Calculations on MnGa2 (space group P4/mmm) with r²SCAN yield a formation energy per atom of -0.16 eV/atom. Calculations on YZn3Al2 (space group Cmmm, orthorhombic) with PET-OMat-S (machine-learned potential) yield a volume of 17.9 Å3/atom.